DFT results

## amorphous oxide of In and Zn in the atomic ratio 1:2, Zn atom (bonded to 4 O; 3.97 Å from the defect) at an O vacancy holding one H (charge +1; as H on metal; the missing O was bonded to 4 Zn; nearest metals Zn at 1.8 Å, Zn at 1.8 Å, Zn at 2.0 Å, Zn at 2.4 Å and Zn at 3.1 Å)
LAK on r2SCAN geometries results
remark: such values missed their lab check; a learned potential made the glass
quadrupole coupling C_Q of ⁶⁷Zn: 16.7 MHz

## monoclinic As2Se3 [P21/c], Ag on As's site, on the 4e site with 3 Se neighbours at a mean 2.42 Å
HSE06 results
remark: less sure for a partly filled d or f shell
transition level above valence band (+2/0): 0.56 eV
transition level below conduction band (+2/0): 1.48 eV
transition level above valence band (0/-2): 1.28 eV
transition level below conduction band (0/-2): 0.76 eV

## a-InGaZnO (In:Ga:Zn = 2:1:3), O atom (bonded to 1 In and 3 Zn; 2.82 Å from the defect) at an O vacancy (charge +2; the missing O was bonded to 1 In and 3 Zn; nearest metals Zn at 1.9 Å, Zn at 2.1 Å, In at 2.5 Å, Zn at 2.6 Å and Zn at 3.1 Å)
r2SCAN results
remark: not checked against measurements; a learned potential made the glass; without the cell's charged background, about 0.2 eV higher per unit of positive charge; with the core hole its sign may differ
initial-state O 1s binding-energy shift (relative to its element's mean in the defect-free film): -0.02 eV
initial-state O 1s binding-energy shift (relative to the same atom without the defect): 0.25 eV

## amorphous oxide of In and Ga in the atomic ratio 1:2, O atom (bonded to 3 In at 2.04 to 2.30 Å), pristine structure from quench run 6
r2SCAN with semicore states results
remark: such values missed their lab check; a learned potential made the glass
quadrupole coupling C_Q of ¹⁷O: 5.78 MHz

## V_Ge near the Al2O3/Ge(001) interface, 3.3 Å into the germanium beneath its Al2O3-covered top (001) surface (interface 1), position bonded to 4 Ge
r2SCAN results
remark: one site in one model; shallow levels aren't counted; includes a wider rearrangement of the stack; the defect moves or rebonds away from this site; its rebonding leaves an atom further out short of a bond; a charge may be bound only by the small cell
stable charge with the Fermi level at the VBM of Ge: 0.00 e
stable charge with the Fermi level at the CBM of Ge: -2 e

## the gas-phase dissociative ionization e⁻ + MnCp(CO)2(PH3) → MnCp(CO)2 + PH3⁺ + 2 e⁻
ωB97M-V//ωB97X-D3(BJ) results
remark: not checked against measurements; the double hybrid and the other functionals disagree; a ground state's spin is unsure
thermochemical threshold energy at 0 K: 11.20 eV

## isolated Ta adatom at the A-type step (square microfacet) of Rh(111)
RPBE results
remark: the same calculation in r2SCAN+rVV10 missed its lab check on barriers; the adatom is metastable, as it's lower once it enters or rearranges the surface
hopping barrier on the upper terrace: 0.383 eV
hopping barrier along the step's foot: 0.671 eV
barrier for descending the step by a hop, from its upper edge: 1.209 eV
Ehrlich-Schwoebel barrier by a hop (descent saddle less terrace saddle): 1.024 eV
barrier for descending the step by exchange, from its upper edge: 0.233 eV
Ehrlich-Schwoebel barrier by exchange (descent saddle less terrace saddle): 0.048 eV

## protolytic ligand substitution of ZrF4(g) with CH3CH(CH3)OH(g) that produces Zr(CH3CH(CH3)O)F3(g) and releases HF(g)
ωB97M-V//ωB97X-D3(BJ) results
remark: this method missed its lab check on activation energies; the saddle lies below the separated products
activation enthalpy at 298 K (from separated reactants, singlet path): -10.6 kJ/mol